First-principles data

Ag2RhCl6 in R-3, #148, sheet, 2 layers; r2SCAN+D3(BJ); mean distance to the closest neighbouring atom: 2.413 Å; thickness d from the bottommost to the topmost atom: 8.198 Å; average layer spacing d_avg: 5.484 Å
NaMg2InSe4 in Ama2, #40; B3PW91; theoretical band-gap energy: 2.4 eV
Ta4PtNi in P4/mcc, #124, (101)-oriented surface, 7.8 Å film; r2SCAN+rVV10; γ_surf: 3.1 J/m2
MgAl2B6 in P6/mmm, #191, (10-10)-oriented surface, 18.2 Å film; hybrid DFT (HSE06); work function: 5.1 eV